Calculated properties

[GGA-PBEsol] Ta3AlB8 in P6/mmm, no. 191, fixed Mg3AlB8 cell: density of states within about 0.4 eV of the Fermi level = 0.247 states/eV per atom
[N12] NaLuO2 in P63/mmc, no. 194, external pressure of 2 GPa: volume = 13 Å³ per atom
[r²SCAN] MgZn5TeSSe4 in Cm, no. 8: volume = 24 Å³ per atom
[rev-vdW-DF2] Nb3Mo5 in Cmmm, no. 65: density of states within about 0.2 eV of the Fermi level = 0.563 states/eV per atom